Computed values

Compound; Symmetry; Functional; Bulk elastic modulus [GPa]
Zr4N5; I4/m; r2SCAN; 211
RbBa2BiO; P4/mmm; r2SCAN+rVV10; 38
Sc2Fe3Co; P-43m; r2SCAN; 128
MoSeBr; F-43m; r2SCAN+rVV10; 64
Rb4TeSe; P2_1/m; r2SCAN+rVV10; 15
PbTi2O6; C2/m; r2SCAN+U; 159
BaPdIn2; Cmcm; r2SCAN; 45
molybdenum trioxide; P6_3/m; r2SCAN; 41
LaTa3Se6; P6_3/mcm; r2SCAN+rVV10; 73
Y2Ta2WGe4; P2_1/c; r2SCAN; 152
YGaS2; R-3m; r2SCAN+rVV10; 48
Ba5Sr2O5(O2)2; P-1; r2SCAN; 67
AlNbCl8; P4_1; r2SCAN+rVV10; 9
CsTa8B2Te8; P4/m; r2SCAN; 29
Zn9In(CN2)10; P1; r2SCAN; 64
K3Fe2Co10As36; P1; r2SCAN; 119
W3Ni12Ge; P4/mmm; r2SCAN; 256
MgInAsTe; Pca2_1; r2SCAN+rVV10; 47
Ni2BeSi; Pmn2_1; r2SCAN; 208
Zr4C3As; P6_3/mmc; PBEsol; 200
GaSn2TaO6; R3; r2SCAN; 30
PrC12Br2; Immm; r2SCAN+rVV10; 104
SnGe4O(AsO4)6; R-3; r2SCAN+rVV10; 56
Lu2SeS2; Pbcn; r2SCAN+rVV10; 77
tin sesquisulfide; R-3; r2SCAN+rVV10; 35
Ni12In4N3; Im-3m; r2SCAN; 184
HfZrN2IBr; P2_1/m; r2SCAN; 30
LiAgIn2Se4; P2/m; r2SCAN+rVV10; 59
LiRuAlSi; P4mm; r2SCAN; 127
PdHf2S4; C2/m; r2SCAN; 65
YbGe2As2; R-3m; r2SCAN+D4; 56
FeB-type titanium monosilicide; -; r2SCAN; 155